Simulation summary

- Hg4Se3S [Cm, No. 8]: Stillinger-Weber (force field) transverse speed of sound in a polycrystal 1.568 km/s, elastic Debye temperature 174.0 K
- Zn3SrBa2O6 [C2, No. 5]: rigid-ion Morse (force field) transverse speed of sound in a polycrystal 2.291 km/s, elastic Debye temperature 300.9 K
- Lu4SeS3 [Pm-3m, No. 221]: r²SCAN transverse speed of sound in a polycrystal 2.213 km/s, elastic Debye temperature 271.8 K
- Pt3FeV2Ti6N3 [C2/m, No. 12]: MACE-MPA-0 (machine-learned potential) transverse speed of sound in a polycrystal 2.973 km/s, elastic Debye temperature 422.4 K
- CsKTi2O12I2 [C2]: SevenNet-l3i5 (machine-learned potential) transverse speed of sound in a polycrystal 2.273 km/s, elastic Debye temperature 293.5 K
- CuCo2La6Ba3 [P-31m, No. 162]: GGA-PBEsol transverse speed of sound in a polycrystal 1.187 km/s, elastic Debye temperature 120.8 K
- AcLi3AsP [C2/m, No. 12]: HISS transverse speed of sound in a polycrystal 2.911 km/s, elastic Debye temperature 354.4 K
- GaAlCuLiSe4 [I-4, No. 82]: GGA-PBEsol transverse speed of sound in a polycrystal 2.253 km/s, elastic Debye temperature 268.5 K
- Cd5SSe2Te2 [Cm]: GGA-PBEsol transverse speed of sound in a polycrystal 1.635 km/s, elastic Debye temperature 177.1 K
- Au3Te6BrCl2 [P1, No. 1]: r2SCAN+D3(BJ) transverse speed of sound in a polycrystal 1.308 km/s, elastic Debye temperature 142.8 K
- CuRhCoMo [I-4m2, No. 119]: GGA-PBEsol (remark: doubtful: it relaxed to a cell whose proportions differ from the given one's by over 8%) transverse speed of sound in a polycrystal 3.109 km/s, elastic Debye temperature 447.1 K
- Ir2V3Nb2Zr [C2, No. 5]: PET-MAD-S 1.6 (machine-learned potential) transverse speed of sound in a polycrystal 2.805 km/s, elastic Debye temperature 371.6 K
- Fe2CrVTa4 [P4/mmm, No. 123]: PET-OMat-S (machine-learned potential) transverse speed of sound in a polycrystal 2.386 km/s, elastic Debye temperature 325.4 K
- Ni3PtRu2Co [Imm2, No. 44]: PET-OMat-S (machine-learned potential) transverse speed of sound in a polycrystal 2.935 km/s, elastic Debye temperature 421.2 K
- Pd3Ni3Pt2Ge4Si4 [I4mm, No. 107]: PET-OMat-S (machine-learned potential) transverse speed of sound in a polycrystal 2.104 km/s, elastic Debye temperature 290.3 K
- Cd2Mg2TeSe3 [C2, No. 5]: r²SCAN transverse speed of sound in a polycrystal 1.856 km/s, elastic Debye temperature 201.9 K
- Pt2Pd2CoFe5 [Pmm2, No. 25]: PET-OMat-S (machine-learned potential) transverse speed of sound in a polycrystal 2.138 km/s, elastic Debye temperature 300.2 K
- AgAuSb2Te2 [Cm]: GGA-PBEsol transverse speed of sound in a polycrystal 1.414 km/s, elastic Debye temperature 158.6 K
- Zn4Cd6SeSTe8 [P1]: PET-MAD-S 1.6 (machine-learned potential) transverse speed of sound in a polycrystal 1.763 km/s, elastic Debye temperature 187.9 K
- VBa2Se3S [P21, No. 4]: PET-OMat-S (machine-learned potential) transverse speed of sound in a polycrystal 1.666 km/s, elastic Debye temperature 176.2 K
- HgCd3Ca4Ge4 [I-42m, No. 121]: PET-OMat-S (machine-learned potential) transverse speed of sound in a polycrystal 2.130 km/s, elastic Debye temperature 243.0 K
- Ta16AlGa [C2/m]: PET-MAD-S 1.6 (machine-learned potential) transverse speed of sound in a polycrystal 1.547 km/s, elastic Debye temperature 199.6 K
- Al6NiCu3Pt6 [I4mm, No. 107]: PET-OMat-S (machine-learned potential) transverse speed of sound in a polycrystal 2.095 km/s, elastic Debye temperature 287.8 K
- GeSi3C3Sn [Amm2, No. 38]: GGA-PBEsol transverse speed of sound in a polycrystal 4.240 km/s, elastic Debye temperature 583.0 K